Relaxed structures from a DFT study of these cases:
- Ag in place of one Si atom in the top plane of the Si-terminated hexagonal MoSi2(10-11) surface
- Ag in place of one Si atom 0.6 Å below the Si-terminated hexagonal MoSi2(10-11) surface
- Ag in place of one Si atom 2.7 Å below the Si-terminated hexagonal MoSi2(10-11) surface
- Ag in place of one Si atom 4.5 Å below the Si-terminated hexagonal MoSi2(10-11) surface

They can include metastable forms, forms that only their symmetry keeps from distorting, and reference structures, such as a clean host or a free molecule. Many lattices were held, and may come from another functional. Learned potentials proposed many of the starting structures, and made any amorphous part.

A slab (1 Ag, 18 Mo and 39 Si atoms), relaxed in rev-vdW-DF2 with the first 18 atoms held:
58
Lattice="8.0505 0 0 -2.6412 8.8361 0 0 0 23.8" pbc="T T F"
Si 4.406 2.539 5.5
Si 6.859 3.272 5.518
Si 3.085 6.957 5.5
Si 5.538 7.69 5.518
Si 1.932 0.578 6.096
Si 0.611 4.996 6.096
Mo 4.406 0.114 6.648
Si 6.879 0.835 6.639
Mo 3.085 4.532 6.648
Si 5.559 5.253 6.639
Mo 0.622 2.592 7.217
Mo -0.699 7.01 7.217
Si 3.085 2.107 7.795
Mo 5.548 2.862 7.786
Si 1.764 6.525 7.795
Mo 4.228 7.28 7.786
Si 0.632 0.189 8.338
Si -0.689 4.607 8.338
Si 5.5 0.482 8.894
Si 1.748 4.175 8.875
Si 4.178 4.891 8.899
Si 0.429 8.593 8.87
Si 7.312 2.187 9.506
Si 5.987 6.601 9.497
Si 2.882 6.862 10.046
Mo 1.732 1.718 10.068
Si 4.208 2.441 10.05
Mo 0.409 6.14 10.067
Mo 5.991 4.203 10.611
Mo 4.654 8.63 10.612
Mo 4.186 0.042 11.185
Si 0.404 3.702 11.243
Mo 2.858 4.463 11.192
Si -0.92 8.131 11.2
Si 4.638 6.182 11.733
Si 5.96 1.788 11.768
Si 0.336 1.346 12.331
Si -0.978 5.78 12.296
Si 2.799 2.099 12.378
Si 1.509 6.492 12.377
Si 4.589 3.803 13.045
Si 3.277 8.238 13.027
Mo 7.047 3.341 13.415
Mo 5.723 7.722 13.357
Si 0.145 8.46 13.507
Si 1.457 4.035 13.609
Mo 4.588 1.355 14.053
Mo 3.317 5.777 14.094
Mo 1.461 1.577 14.506
Mo 0.112 6.095 14.492
Si 5.79 5.338 14.691
Si 7.083 0.93 14.823
Si 3.183 3.309 15.224
Si 1.904 7.782 15.159
Si 4.521 7.479 15.731
Si -1.174 8.008 15.727
Si 5.714 2.887 15.826
Ag 0.142 3.449 16.137

A slab (1 Ag, 18 Mo and 39 Si atoms), relaxed in rev-vdW-DF2 with the first 18 atoms held:
58
Lattice="8.0505 0 0 -2.6412 8.8361 0 0 0 23.8" pbc="T T F"
Si 4.406 2.539 5.5
Si 6.859 3.272 5.518
Si 3.085 6.957 5.5
Si 5.538 7.69 5.518
Si 1.932 0.578 6.096
Si 0.611 4.996 6.096
Mo 4.406 0.114 6.648
Si 6.879 0.835 6.639
Mo 3.085 4.532 6.648
Si 5.559 5.253 6.639
Mo 0.622 2.592 7.217
Mo -0.699 7.01 7.217
Si 3.085 2.107 7.795
Mo 5.548 2.862 7.786
Si 1.764 6.525 7.795
Mo 4.228 7.28 7.786
Si 0.632 0.189 8.338
Si -0.689 4.607 8.338
Si 5.499 0.484 8.895
Si 1.746 4.171 8.875
Si 4.174 4.89 8.898
Si 0.427 8.596 8.868
Si 7.31 2.191 9.51
Si 5.984 6.596 9.497
Si 2.876 6.857 10.047
Mo 1.727 1.718 10.073
Si 4.199 2.439 10.059
Mo 0.405 6.135 10.07
Mo 5.981 4.205 10.614
Mo 4.651 8.62 10.612
Mo 4.176 0.045 11.18
Mo 2.861 4.453 11.186
Si -0.924 8.121 11.205
Si 0.412 3.716 11.251
Si 4.631 6.186 11.737
Si 5.951 1.775 11.751
Si 0.334 1.351 12.306
Si -0.985 5.758 12.323
Si 2.796 2.102 12.429
Si 1.46 6.497 12.381
Si 3.263 8.221 13.002
Si 4.561 3.804 13.061
Mo 7.049 3.311 13.382
Mo 5.733 7.73 13.364
Si 0.13 8.467 13.509
Si 1.547 4.024 13.668
Mo 3.275 5.87 14.014
Mo 4.626 1.312 14.07
Mo 1.348 1.596 14.519
Mo 0.072 6.052 14.543
Si 7.064 0.897 14.732
Si 5.71 5.312 14.758
Si 1.859 7.78 15.155
Si 5.811 3.01 15.742
Ag 3.271 3.318 15.688
Si 4.524 7.443 15.716
Si -1.169 8.042 15.742
Si 0.138 3.574 15.769

A slab (1 Ag, 18 Mo and 39 Si atoms), relaxed in rev-vdW-DF2 with the first 18 atoms held:
58
Lattice="8.0505 0 0 -2.6412 8.8361 0 0 0 23.8" pbc="T T F"
Si 4.406 2.539 5.5
Si 6.859 3.272 5.518
Si 3.085 6.957 5.5
Si 5.538 7.69 5.518
Si 1.932 0.578 6.096
Si 0.611 4.996 6.096
Mo 4.406 0.114 6.648
Si 6.879 0.835 6.639
Mo 3.085 4.532 6.648
Si 5.559 5.253 6.639
Mo 0.622 2.592 7.217
Mo -0.699 7.01 7.217
Si 3.085 2.107 7.795
Mo 5.548 2.862 7.786
Si 1.764 6.525 7.795
Mo 4.228 7.28 7.786
Si 0.632 0.189 8.338
Si -0.689 4.607 8.338
Si 5.494 0.479 8.89
Si 1.745 4.172 8.874
Si 4.171 4.902 8.904
Si 0.419 8.595 8.855
Si 7.292 2.182 9.518
Si 5.981 6.586 9.514
Mo 1.724 1.731 10.063
Si 4.204 2.434 10.056
Mo 0.409 6.119 10.072
Si 2.878 6.868 10.07
Mo 5.958 4.198 10.628
Mo 4.685 8.626 10.575
Mo 4.1 0.057 11.136
Si 0.385 3.691 11.218
Mo 2.853 4.459 11.201
Si -0.921 8.098 11.218
Si 5.935 1.712 11.782
Si 4.604 6.239 11.799
Si 0.321 1.312 12.337
Si -0.959 5.752 12.318
Si 2.787 2.093 12.391
Si 1.5 6.521 12.415
Si 4.577 3.816 13.026
Ag 3.311 8.28 13.066
Mo 7.034 3.292 13.391
Mo -2.175 7.675 13.411
Si 1.448 4.059 13.519
Si 0.186 8.509 13.529
Mo 3.286 5.709 14.134
Mo 4.541 1.484 14.208
Mo 1.402 1.649 14.549
Mo 0.082 6.055 14.568
Si 5.751 5.325 14.786
Si 7.065 1.052 14.894
Si 3.165 3.391 15.176
Si 1.847 7.776 15.201
Si 4.457 7.51 15.651
Si 5.827 3.09 15.797
Si 0.146 3.614 15.759
Si -1.178 8.065 15.773

A slab (1 Ag, 18 Mo and 39 Si atoms), relaxed in rev-vdW-DF2 with the first 18 atoms held:
58
Lattice="8.0505 0 0 -2.6412 8.8361 0 0 0 23.8" pbc="T T F"
Si 4.406 2.539 5.5
Si 6.859 3.272 5.518
Si 3.085 6.957 5.5
Si 5.538 7.69 5.518
Si 1.932 0.578 6.096
Si 0.611 4.996 6.096
Mo 4.406 0.114 6.648
Si 6.879 0.835 6.639
Mo 3.085 4.532 6.648
Si 5.559 5.253 6.639
Mo 0.622 2.592 7.217
Mo -0.699 7.01 7.217
Si 3.085 2.107 7.795
Mo 5.548 2.862 7.786
Si 1.764 6.525 7.795
Mo 4.228 7.28 7.786
Si 0.632 0.189 8.338
Si -0.689 4.607 8.338
Si 5.499 0.477 8.9
Si 1.714 4.164 8.937
Si 4.143 4.91 8.888
Si 0.427 8.586 8.875
Si 7.303 2.174 9.519
Si 5.965 6.599 9.508
Mo 1.771 1.646 10.046
Mo 0.4 6.22 10.032
Si 4.202 2.408 10.055
Si 2.882 6.863 10.055
Mo 5.85 4.21 10.595
Mo 4.639 8.622 10.63
Mo 4.176 0.037 11.214
Ag 0.376 3.718 11.216
Mo 2.942 4.483 11.214
Si -0.935 8.114 11.229
Si 4.644 6.209 11.748
Si 5.959 1.785 11.765
Si -0.978 5.71 12.316
Si 0.31 1.352 12.351
Si 2.749 2.085 12.395
Si 1.463 6.476 12.387
Si 3.241 8.219 13.045
Si 4.539 3.794 13.061
Mo 5.702 7.719 13.396
Mo 6.947 3.287 13.496
Si 0.122 8.453 13.543
Si 1.422 4.035 13.568
Mo 4.57 1.347 14.112
Mo 3.255 5.77 14.11
Mo 1.386 1.61 14.577
Mo 0.066 6.045 14.564
Si 7.034 0.91 14.802
Si 5.724 5.322 14.775
Si 3.19 3.328 15.199
Si 1.868 7.756 15.193
Si 5.774 3.025 15.823
Si 0.108 3.6 15.804
Si 4.487 7.453 15.757
Si -1.208 8.014 15.77
